DFT results

| Crystal | Case | Theory | Remark | Result |
|---|---|---|---|---|
| clean Mo(110) | reaction Ta(NtBu)(NMe2)3 → Ta(NtBu)(NMe2)2* + NMe2* (Ta(NtBu)(NMe2)3 = (tert-butylimido)tris(dimethylamido)tantalum) at a full inhibitor layer of (dimethylamino)trimethylsilane (bound by SiMe3(NMe2) → SiC5H14N* + ½ H2; 2.0 per nm²), less one molecule per cell,, 1.54 nm² periodic slab, gas held at 10 Pa | transition-state theory on optB88-vdW//r2SCAN+rVV10 | not checked against measurements; the product can fall back, so it assumes a further step that takes 1 s; with estimated vibrations | log10 of the net turnover frequency in s⁻¹ at 150 °C, neglecting competing reactions -3.2; log10 of the net turnover frequency in s⁻¹ at 250 °C, neglecting competing reactions -2.4; log10 of the net turnover frequency in s⁻¹ at 350 °C, neglecting competing reactions -1.9 |
| Co(0001), with a full layer of H in fcc hollows | tricarbonyl(trimethylenemethane)ruthenium adsorbed, 0.84 nm² cell | r2SCAN+rVV10 | - | μ_cell(after adsorption) − μ_cell(before adsorption), positive for the positive end outward 0.09 e Å; ΔΦ_ads -0.19 eV; ZPE correction to E_ads 0.00 eV; entropy change upon adsorption within the harmonic approximation, T = 250 °C, p = 1 bar -169 J/(mol K) |
| bare W(110) | reaction [C6H5N]H* + Zr(NMe2)4 → [C6H5N]Zr(NMe2)3* + HNMe2 (Zr(NMe2)4 = tetrakis(dimethylamido)zirconium) at a full inhibitor layer of aniline (bound by aniline → C6H6N* + ½ H2; 2.7 per nm²), 1.48 nm² cell | r2SCAN+rVV10 | - | shorter forming-or-breaking H-N distance at the TS 1.25 angstrom; longer active H-N distance in the transition state 1.41 angstrom; shorter forming-or-breaking Zr-N distance at the TS 2.38 angstrom; longer active Zr-N distance in the transition state 2.39 angstrom |
| TiN (100), bare | reaction C2F3O2* + H2 → CF3COOH + H* at a full inhibitor layer of CF3COOH (bound by CF3COOH → C2O2F3* + ½ H2; 5.6 per nm²), in-plane cell area 1.78 nm² | RPBE//r2SCAN+rVV10 | r2SCAN+rVV10 missed its lab check on layers' densities and losses | adsorbed-product state energy with respect to the isolated reactants 1.89 eV; reaction energy from the separated reactants to the separated products 1.14 eV; energy cost of desorbing the volatile by-product -0.75 eV |
| a-HfO2 with a surface OH coverage of 6.7 per nm² | reaction CHO2* + H2O → HCOOH + OH* at a full inhibitor layer of HCOOH (bound by HCOOH + OH* → CHO2* + H2O; 6.7 per nm²), 1.19 nm² periodic slab, gas held at 10 Pa | transition-state theory on rev-vdW-DF2//r2SCAN+rVV10 | r2SCAN+rVV10 missed its lab check on layers' densities and losses; a higher saddle may lie on the way; an unconfirmed saddle; one patch of a glass that a learned potential made; the loss may only thin the layer; with estimated vibrations | log10 of the net turnover frequency in s⁻¹ at 150 °C, neglecting competing reactions -5.3; log10 of the net turnover frequency in s⁻¹ at 250 °C, neglecting competing reactions -3.6; log10 of the net turnover frequency in s⁻¹ at 350 °C, neglecting competing reactions -2.5; log10 of the net turnover frequency in s⁻¹ at 450 °C, neglecting competing reactions -1.7 |
| clean Cu(100) | reaction Ru(tmm)(CO)3 → Ru(tmm)(CO)2* + CO* (Ru(tmm)(CO)3 = tricarbonyl(trimethylenemethane)ruthenium), in-plane cell area 1.01 nm² | optB88-vdW//r2SCAN+rVV10 | r2SCAN+rVV10 missed its lab check on barriers; a higher saddle may lie on the way; the adsorbed molecule has a nearly broken bond | activation barrier relative to the adsorbed state 0.89 eV |
| amorphous MoO3, OH coverage 4.1 nm⁻² (native MoOx model) | reaction C4H12NOSi* + H2 → C4H13NOSi + H* at a full inhibitor layer of bis(dimethylamino)dimethylsilane (bound by SiMe2(NMe2)2 + H* → SiC4H12N* + C2H7N; 2.0 per nm²), 1.46 nm² periodic slab, gas held at 10 Pa | transition-state theory on optB88-vdW//r2SCAN+rVV10 | r2SCAN+rVV10 missed its lab check on layers' densities and losses; one patch of a glass that a learned potential made; with estimated vibrations | log10 of the net turnover frequency in s⁻¹ at 150 °C, neglecting competing reactions -19.4; log10 of the net turnover frequency in s⁻¹ at 250 °C, neglecting competing reactions -14.9; log10 of the net turnover frequency in s⁻¹ at 350 °C, neglecting competing reactions -11.9; log10 of the net turnover frequency in s⁻¹ at 450 °C, neglecting competing reactions -9.7 |
| native oxide of Co metal (wurtzite CoO(0001) model, 5.7 bridging OH groups per nm²) | MoO2Cl2 adsorbed on a full inhibitor layer of 3-hexyne (bound by hexyne + H* → C6H11*; 2.8 per nm²), less one molecule per cell,, in-plane cell area 1.40 nm² | r2SCAN+rVV10 | not checked against measurements; includes a rearrangement of the surface | molecular ΔE_ads (negative for binding) -2.21 eV |